{"compound": "Σ19 (331)[1-10] symmetric tilt grain boundary in bcc W", "method": "PBEsol + spin-orbit coupling + Landauer transport", "remark": "the same calculation in r2SCAN missed its lab check", "AR [fΩ m²]": 1.56, "R̄ [%]": 54.5, "Landauer conductance per unit area [×10¹⁵ S/m²]": 0.3501}
{"compound": "the asymmetric 43.1° grain boundary (3 -15 5)/(13 -9 3) (Σ37) in L12 Al3Sc", "method": "PBEsol + Landauer transport", "remark": "the same calculation in r2SCAN missed its lab check on pure metals' clean boundaries", "AR [fΩ m²]": 1.90, "electron reflection coefficient R (mean), (3 -15 5) side incidence [%]": 52.4, "electron reflection coefficient R (mean), (13 -9 3) side incidence [%]": 51.7, "Landauer conductance per unit area [×10¹⁵ S/m²]": 0.2746}
{"compound": "Σ7 (321)[-111] symmetric tilt grain boundary in bcc Ta", "method": "r²SCAN + Landauer transport", "remark": "this method missed its lab check", "AR [fΩ m²]": 0.696, "R̄ [%]": 54.6, "Landauer conductance per unit area [×10¹⁵ S/m²]": 0.7837}
{"compound": "asymmetric 45.0° grain boundary (4 -4 1)/(-1 -14 10) (Σ99) in fcc Rh", "method": "r²SCAN + Landauer transport", "remark": "this method missed its lab check", "AR [fΩ m²]": 0.472, "electron reflection coefficient R (mean), (4 -4 1) side incidence [%]": 51.8, "electron reflection coefficient R (mean), (-1 -14 10) side incidence [%]": 52.6, "Landauer conductance per unit area [×10¹⁵ S/m²]": 1.107}
{"compound": "W2N (fcc metal with ordered N in half of its octahedral holes)(001) / fcc Rh(111) junction", "system": "layers listed bottom to top, 5:15 commensurate supercell, up to 1.5% strain, close-packed directions misaligned by 4° between successive crystals", "method": "r²SCAN + Landauer transport", "remark": "this method missed its lab check on sharp joins of pure metals; an idealized interface; may not be converged; it has moments that may be an artifact", "AR [fΩ m²]": 2.20, "mean electron reflection coefficient for incidence from the bottom W2N layer [%]": 55.4, "average probability that an electron coming from the upper Rh is reflected [%]": 85.7, "Landauer conductance per unit area [×10¹⁵ S/m²]": 0.3201}
{"compound": "Σ11 (441)/(-2-25)[1-10] asymmetric tilt grain boundary in bcc Mo", "method": "LAK + Landauer transport", "remark": "the same calculation in r2SCAN missed its lab check", "AR [fΩ m²]": 1.11, "electron reflection coefficient R (mean), (441) side incidence [%]": 55.3, "electron reflection coefficient R (mean), (-2-25) side incidence [%]": 56.7, "Landauer conductance per unit area [×10¹⁵ S/m²]": 0.5048}
{"compound": "the Σ3 (552)/(112)[1-10] asymmetric tilt grain boundary in fcc Ir", "method": "PBEsol + spin-orbit coupling + Landauer transport", "remark": "the same calculation in r2SCAN missed its lab check", "AR [fΩ m²]": 0.270, "electron reflection coefficient R (mean), (552) side incidence [%]": 33.7, "electron reflection coefficient R (mean), (112) side incidence [%]": 34.2, "Landauer conductance per unit area [×10¹⁵ S/m²]": 1.254}
{"compound": "CsCl-type RuAl(110)/28.6 O atoms per nm²/CsCl-type RuAl(110) junction", "system": "bottom layer named first, in-plane close-packed directions parallel", "method": "r²SCAN + Landauer transport", "remark": "this method missed its lab check on sharp joins of pure metals; an idealized interface; tunneling, so only an order of magnitude; a lower structure may exist", "AR [fΩ m²]": 296, "R̄ [%]": 99.8, "Landauer conductance per unit area [×10¹⁵ S/m²]": 0.003372}
{"compound": "(30-34)[1-210] symmetric tilt grain boundary of hcp Ru", "method": "r²SCAN + Landauer transport", "remark": "this method missed its lab check; may not be converged", "AR [fΩ m²]": 0.442, "R̄ [%]": 42.6, "Landauer conductance per unit area [×10¹⁵ S/m²]": 0.9645}
{"compound": "the Σ21 (541)[-111] symmetric tilt grain boundary in fcc Al", "method": "PBEsol + Landauer transport", "remark": "the same calculation in r2SCAN missed its lab check", "AR [fΩ m²]": 0.322, "R̄ [%]": 32.0, "Landauer conductance per unit area [×10¹⁵ S/m²]": 0.9921}
{"compound": "the Σ13 (431)[-111] symmetric tilt grain boundary in fcc Au", "method": "PBEsol + Landauer transport", "remark": "the same calculation in r2SCAN missed its lab check", "AR [fΩ m²]": 0.175, "R̄ [%]": 13.4, "Landauer conductance per unit area [×10¹⁵ S/m²]": 0.7676}
{"compound": "asymmetric Σ3 (110)/(114)[1-10] tilt grain boundary in CsCl-type IrAl", "method": "PBEsol + spin-orbit coupling + Landauer transport", "remark": "the same calculation in r2SCAN missed its lab check on pure metals' clean boundaries", "AR [fΩ m²]": 9.89, "electron reflection coefficient R (mean), (110) side incidence [%]": 75.0, "electron reflection coefficient R (mean), (114) side incidence [%]": 75.7, "Landauer conductance per unit area [×10¹⁵ S/m²]": 0.07617}
{"compound": "(10-14)[1-210] symmetric tilt grain boundary of hcp Os", "method": "r²SCAN + Landauer transport", "remark": "this method missed its lab check; may not be converged", "AR [fΩ m²]": 0.811, "R̄ [%]": 54.7, "Landauer conductance per unit area [×10¹⁵ S/m²]": 0.6742}
{"compound": "bcc Mo(110) / 7 atomic planes of N-terminated WC-type TaN(0001) / bcc Mo(110) junction", "system": "bottom → top, 15:14:15 surface cells, ε_max = 0.9%, close-packed rows ∥", "method": "PBEsol + Landauer transport", "remark": "the same calculation in r2SCAN missed its lab check on sharp joins of pure metals; an idealized interface", "AR [fΩ m²]": 17.2, "R̄ [%]": 95.4, "Landauer conductance per unit area [×10¹⁵ S/m²]": 0.05543}
{"compound": "Σ11 (441)/(-2-25)[1-10] asymmetric tilt grain boundary in CsCl-type NiAl", "method": "PBEsol + Landauer transport", "remark": "the same calculation in r2SCAN missed its lab check on pure metals' clean boundaries", "AR [fΩ m²]": 0.705, "electron reflection coefficient R (mean), (441) side incidence [%]": 42.6, "electron reflection coefficient R (mean), (-2-25) side incidence [%]": 42.0, "Landauer conductance per unit area [×10¹⁵ S/m²]": 0.6001}
{"compound": "asymmetric 35.4° grain boundary (1 -4 1)/(-11 -4 5) (Σ27) in fcc Ag", "method": "LAK + Landauer transport", "remark": "the same calculation in r2SCAN missed its lab check", "AR [fΩ m²]": 0.152, "electron reflection coefficient R (mean), (1 -4 1) side incidence [%]": 11.9, "electron reflection coefficient R (mean), (-11 -4 5) side incidence [%]": 11.6, "Landauer conductance per unit area [×10¹⁵ S/m²]": 0.7711}